* rhombohedral Ag₂CaPbBr₆ in R3, #146: HSE calculated smallest direct gap 3.855 eV
* rhombohedral Pb₃Zn₂S₅ in R3m, #160: MS-PBEl calculated smallest direct gap 1.341 eV
* rhombohedral ordered Mg₀.₅Cd₀.₅O in R-3m, #166, +2.4% biaxial (0001) strain at constant perpendicular cell length: GLLB-SC calculated smallest direct gap 3.399 eV
* monoclinic Na₂YBiO₄ in P2/m, #10, P = 5 GPa: GW (G₀W₀@LDA) calculated smallest direct gap 3.796 eV
* AuPbAs in R3m: PBE0 calculated smallest direct gap 1.201 eV
* CaO2 in Immm, at 2.5 GPa: r²SCAN calculated smallest direct gap 2.960 eV
* orthorhombic Rb₂Au₂HfS₄ in C222, #21: r²SCAN calculated smallest direct gap 1.621 eV
* trigonal ordered In₀.₂₅Ga₀.₇₅P₀.₅As₀.₅ in P3m1, #156, P = 4 GPa: HSE calculated smallest direct gap 1.532 eV